- ordered Mg0.5Cd0.5Se (P-4m2): G0W0 with spin-orbit coupling computed E_gap 2.48 eV
- Ta3Pd7Au2(116) surface (I4/mmm): r2SCAN γ_surf 1.88 J m-2
- Ba3IrO6 (C2/m): r2SCAN ΔHf -2.23 eV per atom
- ordered GaAs0.875P0.125 (F-43m): derived from HSE06, and from the study of doping limits (r2SCAN, against HSE06's band edges) width of the Fermi-level window between the doping limits 2.45 eV